First-principles data

HSE06+rVV10 on r2SCAN+rVV10 geometries run on one Mo atom on a substrate-free 1T-HfSe₂ single layer with an isolated Se vacancy in the upper atomic plane of Se (remark: the same calculation in r2SCAN+rVV10 missed its lab check) finished: binding energy (at its deepest site, against the free atom, positive if bound) = 3.34 eV, energy relative to the free atom (at the transition state for passing through) = -1.44 eV, energy relative to an adatom on the pristine sheet (at its deepest site) = -0.60 eV, energy relative to an adatom on the pristine sheet (at the transition state for passing through) = 1.31 eV